* gas-phase dissociation B(iPr)Cl2 → BCl2 + iPr: CCSD(T)//ωB97X-D3(BJ) (remark: not checked against measurements) BDE at 0 K 4.25 eV